Crystal & Space group & System & Method & Remark & Result \\
\hline
As1 Fe1 Mn1 & F$\bar{4}$3m, No. 216 & Zn$_{Mn}$, on 1 of 8 sublattice sites & DFT (PBEsol) & doubtful & near-Fermi-level density of states (DOS, window half-width ≈ 0.4 eV) 0.663 states/eV per atom; spin polarisation in the vicinity of the Fermi level 81.00 %; M$_{tot}$ per cell 11 μ_B; maximum site-projected spin moment 2.334 μ_B \\
Na5AgAs2S8 & Pm & - & r2SCAN meta-GGA & - & average volume per atom 25.7 Å^3/atom \\
Hf1 Mg1 O12 Sc6 & C2, No. 5 & V$_{O}^{0}$ (site 1 of 6), 40-atom host supercell & HSE06 hybrid DFT & - & calculated largest gap near E$_F$ 3.359 eV; calculated E$_{gap}$ (HOMO-LUMO) 2.142 eV \\
Sn1 Ti3 & Pm$\bar{3}$m, No. 221 & Pb$_{Ti}$, on 1 of 24 sublattice sites & r2SCAN meta-GGA & - & doped-site bond distance d$_{avg}$, averaged over the 12 nearest neighbours 2.997 angstrom; lattice volume change on a per-atom basis 1.272 % \\
B2 Ga1 P3 & Cm, No. 8 & - & r2SCAN+D3(BJ) & - & calculated largest gap near E$_F$ 0.475 eV; calculated E$_{gap}$ (HOMO-LUMO) 0.475 eV \\
S1 Se3 Sn1 V1 & Pm, No. 6 & isolated sheet, 2 layers thick & rVV10 & doubtful & work function 5.63 eV \\
Ag2 Au1 S2 & I4/mmm, No. 139 & - & DFT-LDA & - & near-Fermi-level density of states (DOS, window half-width ≈ 0.2 eV) 0.208 states/eV per atom \\
La1 Si1 Zn1 & F222, No. 22 & - & DFT (PBEsol) & - & cell parameter a 5.985 angstrom; b-axis lattice constant 5.986 angstrom; c 14.43 angstrom; theoretical density 5.970 g/cm^3; mean NN distance 2.669 angstrom; avg. distance from Si to its 3 NNs 2.413 angstrom \\